{"compound": "Li4Ga2Al2Se3S5", "space_group": "P1", "method": "ωB97X", "calculated smallest direct gap [eV]": 8.819}